Computed values

With r2SCAN+rVV10, we obtain for an inhibitor layer of bis(dimethylamino)dimethylsilane (bound by SiMe2(NMe2)2 → SiC6H17N2* + ½ H2) on clean copper (111) surface (in-plane cell area 1.48 nm², areal density of 0.7 molecules/nm²) (remark: this layer may not form) an average carbon–copper distance for the bonds that attach the adsorbate to the surface of 2.19 Å, an average nitrogen–copper distance for the bonds that attach the adsorbate to the surface of 2.21 Å, a mean Bader (QTAIM) charge of a molecule's largest adsorbed fragment of -0.24 e and a change in cell dipole moment relative to the uninhibited surface, positive with the positive end outward of 1.10 e Å.